DFT results

Task: estimate the LAK on r2SCAN geometries result for an O atom (bonded to 2 In and 1 Zn at 1.91 to 2.07 Å) in InGaZnO4 (amorphous, low density, 4.75 g/cm³) (non-defective cell, melt-quench realization 4) (remark: such values missed their lab check; a learned potential made the glass; the sign means little, as η is near 1).
Answer: ¹⁷O QCC (C_Q) -5.19 MHz